Simulation summary

compound	symmetry	case	method	computed energy band gap [eV]
BaAu2Ga2	I4/mmm	+2.25% uniaxial strain along [001]	LDA (VWN)	0.00